Computed values

When Sc4Ir7Co (No. 12) is calculated with RPBE, the density of states N(E) averaged over approximately EF ± 0.4 eV is 0.834 states/eV per atom.
When NbSi3C4 (No. 156) is calculated with PBE (remark: doubtful: the average over energy may be far from the value at the Fermi level itself, and can even change the other way), the density of states N(E) averaged over approximately EF ± 0.4 eV is 0.196 states/eV per atom.